When the gas-phase silylation Ni(CH2CHCH2)Cp + Si2Cl6 → Ni(SiCl3)Cp + SiCl3CH2CHCH2 is calculated with r2SCAN-D4//ωB97X-D3(BJ) (remark: not checked against measurements; a far lower saddle may exist), the transition-state enthalpy at 298 K (relative to the separated reactants, singlet path, step 2 of 2) is 36.9 kJ/mol. We ran PBE0-D3(BJ)//ωB97X-D3(BJ) on Ir(CH₃O)F₅ + CH₃OH → Ir(CH₃O)₂F₄ + HF (gas-phase protonolysis) (remark: the same calculation in ωB97M-V missed its lab check on activation energies; one step's saddle wasn't found in DFT; strong spin-orbit coupling is left out) and found that its transition-state enthalpy at 298 K (relative to the separated reactants, quartet path, step 2 of 2) is 81.1 kJ/mol. We ran ωB97M-V//ωB97X-D3(BJ) on the gas-phase ligand-exchange reaction Ti(CH₃)₂Cl₂ + Al(CH₃)₃ → Ti(CH₃)₃Cl + Al(CH₃)₂Cl (remark: not checked against measurements; a lower saddle may exist) and found that its transition-state enthalpy at 298 K (relative to the separated reactants, singlet path, step 1 of 2) is -26.6 kJ/mol. When the gas-phase ligand-exchange reaction Ti(CH₃)Cl₃ + Al(C₂H₅)₃ → Ti(C₂H₅)(CH₃)Cl₂ + Al(C₂H₅)₂Cl is calculated with ωB97M-V//ωB97X-D3(BJ) (remark: not checked against measurements; DFT didn't confirm the whole path; a lower saddle may exist), the transition-state enthalpy at 298 K (relative to the separated reactants, singlet path, step 1 of 2) is -26.2 kJ/mol. We ran PW6B95-D3(BJ)//ωB97X-D3(BJ) on the gas-phase protolysis Pt(CH3)2(cod) + PH3 → Pt(CH3)(PH2)(cod) + CH4 (cod: 1,5-cyclooctadiene) (remark: the same calculation in ωB97M-V missed its lab check on activation energies) and found that its transition-state enthalpy at 298 K (relative to the separated reactants, singlet path, step 2 of 2) is 106.2 kJ/mol. We ran ωB97M-V//ωB97X-D3(BJ) on the gas-phase protolysis Sc(Me-amd)Cp2 + HCl → ScCp2Cl + HMe-amd (HMe-amd: N,N'-dimethylacetamidine, Me-amd: N,N'-dimethylacetamidinate) (remark: this method missed its lab check on activation energies) and found that its transition-state enthalpy at 298 K (relative to the separated reactants, singlet path, step 2 of 2) is -17.1 kJ/mol. When the gas-phase protolysis PtF6 + HCl → PtClF5 + HF is calculated with CCSD(T)//ωB97X-D3(BJ) (remark: the same calculation in ωB97M-V missed its lab check on activation energies; a large T1 diagnostic; strong spin-orbit coupling is left out; its basis overbinds saddles with such heavy atoms, so the barrier is probably too low), the transition-state enthalpy at 298 K (relative to the separated reactants, triplet path, step 1 of 2) is 12.1 kJ/mol. When the gas-phase ligand exchange Rh(MeCp)(chd) + AlCl3 → Rh(chd)Cl + Al(MeCp)Cl2 (chd: 1,3-cyclohexadiene) is calculated with ωB97M-V//ωB97X-D3(BJ) (remark: not checked against measurements; one step's saddle wasn't found in DFT), the transition-state enthalpy at 298 K (relative to the separated reactants, singlet path, step 1 of 2) is -18.8 kJ/mol. We ran PBE0-D3(BJ)//ωB97X-D3(BJ) on the gas-phase ligand exchange MoH(O)2Br + AlH3 → MoH2(O)2 + AlH2Br (remark: not checked against measurements) and found that its transition-state enthalpy at 298 K (relative to the separated reactants, singlet path, step 2 of 2) is -130.9 kJ/mol. When Pt(OH)F₅ + H₂O → Pt(OH)₂F₄ + HF (gas-phase protonolysis) is calculated with r2SCAN-D4//ωB97X-D3(BJ) (remark: the same calculation in ωB97M-V missed its lab check on activation energies; strong spin-orbit coupling is left out), the transition-state enthalpy at 298 K (relative to the separated reactants, triplet path, step 1 of 2) is 81.5 kJ/mol. We ran PW6B95-D3(BJ)//ωB97X-D3(BJ) on the gas-phase silylation Rh(Me-amd)(CO)2 + Si2H6 → Rh(SiH3)(CO)2 + SiH3N(C(CH3)(NCH3))(CH3) (Me-amd: N,N'-dimethylacetamidinate) (remark: not checked against measurements) and found that its transition-state enthalpy at 298 K (relative to the separated reactants, singlet path, step 1 of 2) is 38.5 kJ/mol. We ran r2SCAN-D4//ωB97X-D3(BJ) on the gas-phase ligand exchange Cu(dmap)2 + SiH2Cl2 → CuH(dmap) + SiHCl2OCH(CH2N(CH3)2)(CH3) (dmap: 1-dimethylamino-2-propoxide) (remark: not checked against measurements) and found that its transition-state enthalpy at 298 K (relative to the separated reactants, doublet path, step 1 of 2) is -34.3 kJ/mol. When the gas-phase silylation Ni(Me-amd)2 + Si2H6 → Ni(Me-amd)(SiH3) + SiH3N(C(CH3)(NCH3))(CH3) (Me-amd: N,N'-dimethylacetamidinate) is calculated with PBE0-D3(BJ)//ωB97X-D3(BJ) (remark: not checked against measurements; spin-contaminated; a far lower saddle may exist), the transition-state enthalpy at 298 K (relative to the separated reactants, singlet path, step 2 of 2) is 22.9 kJ/mol.